We ran r²SCAN on KSb2O4(PO4) (C2/c) and found that its shear modulus is 53.7 GPa, its Young's modulus is 133 GPa, its Poisson ratio is 0.24, its density is 4.46 g/cm³, its hydrostatic bulk modulus is 80.4 GPa and its universal anisotropy index is 0.40.

When orthorhombic LaIrGe (Pnma, no. 62) is calculated with r²SCAN, the interband ε2 (3 eV) is 11 and the interband ε2 (5 eV) is 12.

When Mn3CoAsP3 (Pm) is calculated with HSE06, the theoretical band gap is 0.00 eV.

We ran r²SCAN on ZrCu4Al2 (P21/m) and found that its permittivity at 633 nm (ε1) is -1.5 and its permittivity at 633 nm (ε2) is 19.

When NiIr (R-3m) is calculated with r²SCAN, the interband ε2 (3 eV) is 14 and the interband ε2 (5 eV) is 5.8.

We ran r²SCAN+rVV10 on tetragonal PuP2S6 (P4_2/m, no. 84) and found that its volume is 25.3 Å³/atom.

When tetragonal Mg2Zn3SeS4 (I-4m2, no. 119) is calculated with GW (G0W0 from r²SCAN), the theoretical band gap is 4.03 eV.

When orthorhombic NiPt3 (Pmmm, no. 47) is calculated with r²SCAN, the mean interband ε2 from 800 to 2500 nm is 51.

We ran r²SCAN on Y6ZnSi2 (Immm) and found that its colour CIELAB (L*) is 76, its colour CIELAB (a*) is -1, its colour CIELAB (b*) is 2 and its colour CIELAB (C*) is 2.

We ran r²SCAN on NiCu (R-3m) and found that its quadrupole coupling size (Cu) is 0.947 MHz and its highest NQR line (Cu) is 0.473 MHz.

When rhombohedral Ti2SnP (R3m, no. 160) is calculated with r²SCAN, the colour CIELAB (L*) is 75, the colour CIELAB (a*) is 1, the colour CIELAB (b*) is 2 and the colour CIELAB (C*) is 3.

When orthorhombic Na3Sr(O2)4 (Fmmm, no. 69) is calculated with r²SCAN, the states at the Fermi level is 0.54 per eV per atom.